Simulation summary

OFR2 predicts that neutral V_{Mg} (site 2 of 5) in Mg12AuIn3 (P4/mmm, tetragonal) (32-atom cell) (remark: doubtful) has a near-Fermi-level density of states (DOS, window half-width ≈ 0.4 eV) of 0.434 states/eV per atom.
v2-sregTM predicts that Sr2CaAg2Al7 (C2/m, monoclinic) has a near-Fermi-level density of states (DOS, window half-width ≈ 0.4 eV) of 0.407 states/eV per atom.
r2SCAN gives neutral V_{Fe} in BaFeSi3 (I4mm, tetragonal) (25-atom cell) a near-Fermi-level density of states (DOS, window half-width ≈ 0.4 eV) of 0.534 states/eV per atom.
r²SCAN+rVV10 predicts that neutral Pd_{Bi} in Pd3Bi2S2 (I213, cubic) (28-atom cell) has a near-Fermi-level density of states (DOS, window half-width ≈ 0.4 eV) of 0.306 states/eV per atom.
r2SCAN predicts that Zn_{Ni} in Ni4Si (I4/m, tetragonal) (6.25% Zn) has a near-Fermi-level density of states (DOS, window half-width ≈ 0.4 eV) of 0.952 states/eV per atom.
LDA gives TaPd (P4/nmm, tetragonal) a near-Fermi-level density of states (DOS, window half-width ≈ 0.4 eV) of 0.632 states/eV per atom.
PBEsol predicts that Au2Al (Fmmm) has a near-Fermi-level density of states (DOS, window half-width ≈ 0.4 eV) of 0.231 states/eV per atom.
HSE06+D3(BJ) predicts that Sb_{Te} (site 2 of 2) in Pt2S2SeTe (P3m1, trigonal) (1 in 6) (remark: doubtful: it relaxed to a cell whose proportions differ from the given one's by over 8%) has a near-Fermi-level density of states (DOS, window half-width ≈ 0.4 eV) of 0.119 states/eV per atom.